Computed values

Q: What does hybrid DFT (HSE06) give for Cu at the Zr position (Cu_Zr) in monoclinic zirconium dioxide [P2₁/c, no. 14] (charge +1, spin 1, about C1 symmetry, nucleus: Zr with 7 O at 2.07 to 2.19 Å, 4.46 Å from the atom with the most spin) (remark: hardly checked against measurements for such a metal; a lower, rearranged state exists; the isotropic part is numerically unsure by about 3 MHz; the isotropic part lacks core polarization)?
A: The principal ⁹¹Zr hyperfine value (smallest in size) is 6.72 MHz, the principal ⁹¹Zr hyperfine value (middle in size) is 7.29 MHz and the principal ⁹¹Zr hyperfine value (largest in size) is 7.64 MHz.

Q: What does hybrid DFT (HSE06) give for a vacancy of Hf next to a vacancy of O in HfZrO4 [Pc] (polar orthorhombic phase, Hf and Zr in alternate (001) planes, charge -3, spin 1/2, on the O site with 2 Hf and 1 Zr at a mean 2.11 Å, about C1 symmetry, nucleus: Zr with 7 O at 2.04 to 2.28 Å, 3.55 Å from the atom with the most spin) (remark: hardly checked against measurements for such a metal; much of the isotropic part may be the PAW potential's error; the isotropic part is numerically unsure by about 3 MHz; the orbital term is left out, and may be large; the isotropic part lacks core polarization)?
A: The principal ⁹¹Zr hyperfine value (smallest in size) is -15.0 MHz, the principal ⁹¹Zr hyperfine value (middle in size) is -16.6 MHz and the principal ⁹¹Zr hyperfine value (largest in size) is -17.9 MHz.